Computed values

At the r²SCAN on r²SCAN+rVV10 geometries level, a surface Si atom (bonded to 3 Si, and to C of the adsorbate; 0.4 Å below the adsorbate-free surface's top heavy atom) beside intact adsorbed CF3COOH on bare Si(100) p(2×2) surface with tilted dimers (coverage 0.85 per nm²) (remark: at best metastable, as a reacted form is lower) shows a ground-state Bader charge of Si of 0.49 e and a q_Bader(Si) with the core hole (hole charge included) of -0.85 e. According to r²SCAN on r²SCAN+rVV10 geometries, a surface Si atom (bonded to 3 O, and to C of the adsorbate; 1.2 Å below the adsorbate-free surface's top heavy atom) beside reacted InMe3 (split into C2H6In (on O) and CH3 (on Si)) on a-SiO2 with CH3 bonded to surface Si at 4.1 groups/nm² (coverage 0.69 per nm²) (remark: one small patch, and a learned potential made the glass; other products may be lower) has a ground-state Bader charge of Si of 3.13 e and a q_Bader(Si) with the core hole (hole charge included) of 3.05 e. At the r²SCAN level, the boron–vacancy complex (B_Si–V_N) in beta-silicon nitride (charge +2, on the N site with 3 Si at 1.73 Å, atom: Si with 3 N at 1.66 Å, 2.4 Å from the defect) shows a ground-state Bader charge of Si of 2.96 e and a Si Bader charge variation ΔQ with respect to the perfect lattice of -0.12 e.